DFT results

EtOH adsorbed on dried amorphous SiO2, with strained, exposed Si and 1.4 free OH per nm² (molecularly adsorbed at 0.69 per nm²) was studied in ωB97M-V//r2SCAN+rVV10 (remark: the same calculation in r2SCAN+rVV10 missed its lab check; one small patch, and a learned potential made the glass; the surface is metastable, as it has a lower form), where its ΔE$_{ads}$ (negative means binding) equals -1.46 eV.